According to r2SCAN+rVV10, Pm-3m RbAu(110) on Fd-3m Ge(110) has a work of separation of 1.08 J/m², a shortest distance across of 2.52 Å and an interface dipole of -2.34 eV. According to r2SCAN, rhombohedral Er₂CuAl₃ (R3̄m) (remark: 4f levels left out) has a calculated band gap of 0.0 eV. According to r2SCAN+rVV10, Au(100) [Fm3̄m] on a SrTe(100) [Fm3̄m] substrate, fit 2 has a shortest distance across of 2.93 Å and an interface dipole of 1.94 eV. According to r2SCAN+rVV10, OsAl₂(001) [I4/mmm] on an Al₂O₃(011̄2) [R3̄c] substrate has a work of separation of 1.52 J/m², a shortest distance across of 1.88 Å and an interface dipole of 0.0482 eV.